When hexagonal Sc7Ti (space group P-6m2, #187) is calculated with r²SCAN, the density of states within about 0.4 eV of the Fermi energy is 1.620 states/eV per atom, the arithmetic mean of the Voigt and Reuss shear moduli is 30.40 GPa, the E_Hill is 78.04 GPa, the highest phonon frequency at q = 0 for the cell used in the calculation is 245.3 cm⁻¹, the ΔE_mix vs. P63/mmc Ti and P63/mmc Sc is 46.41 meV per atom and the isotropic Poisson ratio (VRH) is 0.283.

When orthorhombic AuNi5Pd2 (space group Cmmm, #65) is calculated with HISS, the density of states within about 0.4 eV of the Fermi energy is 0.206 states/eV per atom, the spin polarization near the Fermi level is -8.74 % and the maximum site-projected spin moment is 1.024 μB.

We ran BLYP on tetragonal Al3Co2Ga3Ti4 (space group I4/mmm, #139) and found that its density of states within about 0.4 eV of the Fermi energy is 0.791 states/eV per atom, its spin polarization near the Fermi level is -1.48 % and its maximum site-projected spin moment is 0.343 μB.

We ran WC on TiMoGe2Si2 (space group F222) and found that its density of states within about 0.4 eV of the Fermi energy is 0.391 states/eV per atom.

When triclinic Au2CuGa3Sn3Zr3 (space group P-1, #2) (biaxially strained by -1% in the (010) plane) is calculated with HSE, the density of states within about 0.4 eV of the Fermi energy is 0.315 states/eV per atom, the E(ε) − E(0) is 2.095 meV per atom and the mean in-plane stress σ_∥ (positive = tensile) is -1.780 GPa.

We ran r2SCAN+SOC on hexagonal zinc telluride (space group P63/mmc, #194) and found that its density of states within about 0.4 eV of the Fermi energy is 0.285 states/eV per atom.

When LuSc2S4 (space group C2/m) is calculated with WC, the density of states within about 0.4 eV of the Fermi energy is 0.313 states/eV per atom.

When rhombohedral OTi3 (space group R-3c, #167) is calculated with DFT-LDA, the density of states within about 0.4 eV of the Fermi energy is 0.776 states/eV per atom.

When tetragonal CrGeZr (space group I4/mmm, #139) is calculated with HISS, the density of states within about 0.4 eV of the Fermi energy is 0.278 states/eV per atom.

When orthorhombic B2CoIr2Sc (space group Cccm, #66) is calculated with PBEsol+SOC, the density of states within about 0.4 eV of the Fermi energy is 0.471 states/eV per atom.

When ZrTaN (space group P4/nmm) is calculated with optB86b-vdW, the density of states within about 0.4 eV of the Fermi energy is 0.448 states/eV per atom.

When Ti3MoCuNi (space group I4/mmm) (+2% biaxial strain in the (110) plane, other dimensions held) is calculated with r2SCAN+rVV10, the density of states within about 0.4 eV of the Fermi energy is 1.068 states/eV per atom, the E(ε) − E(0) is 11.64 meV per atom and the mean in-plane stress σ_∥ (positive = tensile) is 6.289 GPa.

We ran r²SCAN on monoclinic Ni3PdV8 (space group C2/m, #12) and found that its density of states within about 0.4 eV of the Fermi energy is 1.007 states/eV per atom, its highest phonon frequency at q = 0 for the cell used in the calculation is 325.8 cm⁻¹ and its V2Pd–V2Ni mixing energy (Fmmm endmembers as reference) is 9.004 meV per atom.

When Hf3Ti3Mo2WCu3 (space group Imm2) is calculated with AM05, the density of states within about 0.4 eV of the Fermi energy is 0.755 states/eV per atom.

When monoclinic BC2GaK2 (space group C2/m, #12) is calculated with HSE, the density of states within about 0.4 eV of the Fermi energy is 0.044 states/eV per atom and the KBC–KGaC mixing energy (P63/mmc endmembers as reference) is 123.5 meV per atom.

We ran DFT-LDA on hexagonal Ga2Y (space group P6/mmm, #191) and found that its density of states within about 0.4 eV of the Fermi energy is 0.434 states/eV per atom.

When orthorhombic HfPt2 (space group Fmmm, #69) is calculated with DFT-LDA, the density of states within about 0.4 eV of the Fermi energy is 0.642 states/eV per atom.

When cubic Co3NiSi8 (space group Pm-3m, #221) is calculated with HISS, the density of states within about 0.4 eV of the Fermi energy is 0.240 states/eV per atom.

We ran DFT-LDA on triclinic silver(II) triflate (space group P-1, #2) and found that its density of states within about 0.4 eV of the Fermi energy is 0.142 states/eV per atom.

When Y4HfZrN6 (space group C2/m) is calculated with r2SCAN+SOC, the density of states within about 0.4 eV of the Fermi energy is 0.186 states/eV per atom and the Y2HfN3–Y2ZrN3 mixing energy (Immm endmembers as reference) is -0.796 meV per atom.

When V3Cr2W7 (space group Immm) (+3.6% biaxial strain in the (100) plane) is calculated with vdW-DF3-opt2, the density of states within about 0.4 eV of the Fermi energy is 0.573 states/eV per atom.

When HfZrTi8Mn2 (space group P-1) is calculated with GGA-PBEsol, the density of states within about 0.4 eV of the Fermi energy is 1.005 states/eV per atom, the arithmetic mean of the Voigt and Reuss shear moduli is 59.05 GPa, the E_Hill is 153.9 GPa, the highest phonon frequency at q = 0 for the cell used in the calculation is 286.0 cm⁻¹, the ZrTi4Mn–HfTi4Mn mixing energy (C2/m endmembers as reference) is 0.010 meV per atom and the isotropic Poisson ratio (VRH) is 0.303.

We ran r2SCAN-L on tetragonal CuMgZr4 (space group P4/mmm, #123) and found that its density of states within about 0.4 eV of the Fermi energy is 0.870 states/eV per atom.

When monoclinic MnSe4V (space group P2/m, #10) is calculated with vdW-DF-cx, the density of states within about 0.4 eV of the Fermi energy is 0.585 states/eV per atom, the spin polarization near the Fermi level is 38.99 % and the maximum site-projected spin moment is 3.010 μB.

When orthorhombic AsBi2Sb5Ti4 (space group Amm2, #38) (biaxially strained by +2.4% in the (010) plane) is calculated with r2SCAN+D3(BJ)-ATM, the density of states within about 0.4 eV of the Fermi energy is 0.404 states/eV per atom, the E(ε) − E(0) is 13.79 meV per atom and the mean in-plane stress σ_∥ (positive = tensile) is 4.218 GPa.

We ran EV93 on Zn5Sn3Se8 (space group R-3m) and found that its density of states within about 0.4 eV of the Fermi energy is 0.148 states/eV per atom.

When TaCo2B2 (space group Fmmm) is calculated with GGA-PBEsol, the density of states within about 0.4 eV of the Fermi energy is 0.584 states/eV per atom and the highest phonon frequency at q = 0 for the cell used in the calculation is 676.8 cm⁻¹.

When orthorhombic Mo2W (space group Fmmm, #69) is calculated with r²SCAN, the density of states within about 0.4 eV of the Fermi energy is 0.542 states/eV per atom and the highest phonon frequency at q = 0 for the cell used in the calculation is 268.3 cm⁻¹.

We ran LDA (VWN) on monoclinic Co3Ru2 (space group C2/m, #12) and found that its density of states within about 0.4 eV of the Fermi energy is 1.325 states/eV per atom, its spin polarization near the Fermi level is -26.55 % and its maximum site-projected spin moment is 1.653 μB.

We ran HSE on In2SnPb (space group F222) and found that its density of states within about 0.4 eV of the Fermi energy is 0.445 states/eV per atom and its InSn–InPb mixing energy (I41/amd endmembers as reference) is 4.460 meV per atom.

When tetragonal Al2FeMn3 (space group P4/mmm, #123) is calculated with BLYP, the density of states within about 0.4 eV of the Fermi energy is 1.046 states/eV per atom, the spin polarization near the Fermi level is 0.18 % and the maximum site-projected spin moment is 2.532 μB.

We ran DFT-LDA on Rh3Cu6InSn2 (space group C2/m) and found that its density of states within about 0.4 eV of the Fermi energy is 0.380 states/eV per atom.